{"formula": "[ZnF3(H2O)2]⁻(aq)", "case": "trigonal bipyramidal, singlet", "xc": "ωB97M-V/SMD//B3LYP-D4 with no outer waters", "q_IAO(Zn) [e]": 1.59, "average F ligand charge (IAO) [e]": -0.89, "average IAO charge per water ligand [e]": 0.04, "IAO partial charge of the most positively charged hydrogen atom [e]": 0.423}
{"formula": "aqueous species Zn(C2H7NO)(OH)(H2O)⁺", "case": "distorted tetrahedral, singlet, ligand bound by 1 alcohol OH and 1 amine N, protonated at coordinated alcohol O; ligand, in any protonation state: ethanolamine", "xc": "ωB97M-V/SMD//B3LYP-D4 with no outer waters", "q_IAO(Zn) [e]": 1.54, "intrinsic atomic orbital charge on the ethanolamine ligand [e]": 0.20, "IAO partial charge of the OH ligand [e]": -0.81, "sum of IAO atomic charges over the coordinated water molecule [e]": 0.07, "IAO partial charge of the most positively charged hydrogen atom [e]": 0.444}
{"formula": "aqueous species Zn(C2H2N3)(H2O)5⁺", "case": "octahedral, singlet, ligand bound by 1 ring N; ligand, in any protonation state: 1,2,3-triazole", "xc": "ωB97M-V/SMD//B3LYP-D4 with no outer waters", "q_IAO(Zn) [e]": 1.56, "intrinsic atomic orbital charge on the 1,2,3-triazole ligand [e]": -0.77, "average IAO charge per water ligand [e]": 0.04, "IAO partial charge of the most positively charged hydrogen atom [e]": 0.437}
{"formula": "[Zn(C7H6N2)(H2O)5]²⁺ in aqueous solution", "case": "octahedral, singlet, ligand bound by 1 ring N, protonated at ring N; ligand, in any protonation state: benzimidazole", "xc": "ωB97M-V/SMD//B3LYP-D4 with no outer waters", "q_IAO(Zn) [e]": 1.56, "intrinsic atomic orbital charge on the benzimidazole ligand [e]": 0.12, "average IAO charge per water ligand [e]": 0.06, "IAO partial charge of the most positively charged hydrogen atom [e]": 0.433}
{"formula": "aqueous [Zn(C3H2O4)(OH)(H2O)3]⁻", "case": "distorted trigonal bipyramidal, singlet, ligand bound by 1 carboxyl O; ligand, in any protonation state: malonate", "xc": "ωB97M-V/SMD//B3LYP-D4 with no outer waters", "q_IAO(Zn) [e]": 1.55, "intrinsic atomic orbital charge on the malonate ligand [e]": -1.69, "IAO partial charge of the OH ligand [e]": -0.83, "average IAO charge per water ligand [e]": -0.01, "IAO partial charge of the most positively charged hydrogen atom [e]": 0.426}
{"formula": "[Zn(NH3)2(H2O)4]²⁺ in aqueous solution", "case": "octahedral, singlet", "xc": "ωB97M-V/SMD//B3LYP-D4 with no outer waters", "q_IAO(Zn) [e]": 1.55, "average net charge per ammonia ligand from IAO population analysis [e]": 0.11, "average IAO charge per water ligand [e]": 0.06, "IAO partial charge of the most positively charged hydrogen atom [e]": 0.431}
{"formula": "aqueous [Zn(C3H4N2)(H2O)5]²⁺", "case": "octahedral, singlet, ligand bound by 1 ring N, protonated at ring N; ligand, in any protonation state: pyrazole", "xc": "ωB97M-V/SMD//B3LYP-D4 with no outer waters", "q_IAO(Zn) [e]": 1.56, "intrinsic atomic orbital charge on the pyrazole ligand [e]": 0.09, "average IAO charge per water ligand [e]": 0.07, "IAO partial charge of the most positively charged hydrogen atom [e]": 0.435}
{"formula": "aqueous species Zn(C3H6NO2)(H2O)4⁺", "case": "octahedral, singlet, ligand bound by 1 amine N and 1 carboxyl O; ligand, in any protonation state: L-alaninate", "xc": "ωB97M-V/SMD//B3LYP-D4 with no outer waters", "q_IAO(Zn) [e]": 1.55, "intrinsic atomic orbital charge on the L-alaninate ligand [e]": -0.80, "average IAO charge per water ligand [e]": 0.06, "IAO partial charge of the most positively charged hydrogen atom [e]": 0.433}
{"formula": "[Zn(H2O)6]²⁺ in aqueous solution", "case": "octahedral, singlet", "xc": "ωB97M-V/SMD//B3LYP-D4 with no outer waters", "q_IAO(Zn) [e]": 1.58, "average IAO charge per water ligand [e]": 0.07, "IAO partial charge of the most positively charged hydrogen atom [e]": 0.436}
{"formula": "aqueous [Zn(NO3)2(H2O)4]", "case": "octahedral, singlet, ligand bound by 2 O; ligand, in any protonation state: nitrate", "xc": "ωB97M-V/SMD//B3LYP-D4 with no outer waters", "q_IAO(Zn) [e]": 1.57, "average NO3 ligand charge (IAO) [e]": -0.86, "average IAO charge per water ligand [e]": 0.04, "IAO partial charge of the most positively charged hydrogen atom [e]": 0.435}
{"formula": "aqueous species Zn(C6H5O7)(OH)(H2O)²⁻", "case": "distorted trigonal bipyramidal, singlet, ligand bound by 1 alcohol OH and 2 carboxyl O, protonated at coordinated alcohol O; ligand, in any protonation state: citrate", "xc": "ωB97M-V/SMD//B3LYP-D4 with no outer waters", "q_IAO(Zn) [e]": 1.55, "intrinsic atomic orbital charge on the citrate ligand [e]": -2.76, "IAO partial charge of the OH ligand [e]": -0.83, "sum of IAO atomic charges over the coordinated water molecule [e]": 0.05, "IAO partial charge of the most positively charged hydrogen atom [e]": 0.429}
{"formula": "aqueous species Zn(NH3)3(OH)⁺", "case": "tetrahedral, singlet", "xc": "ωB97M-V/SMD//B3LYP-D4 with no outer waters", "q_IAO(Zn) [e]": 1.52, "average net charge per ammonia ligand from IAO population analysis [e]": 0.11, "IAO partial charge of the OH ligand [e]": -0.85, "IAO partial charge of the most positively charged hydrogen atom [e]": 0.371}